Simulation summary

1. yttrium oxyselenide (Y2O2Se) [P-3m1], ε_[0001] = -2%, uniaxial: GGA-PBE volume 17.3 Å³/atom
2. Sn3CuAu2 [C2/m], (001) biaxial strain, ε = +1.5%: PET-MAD-S 1.6 (machine-learned potential) volume 21.8 Å³/atom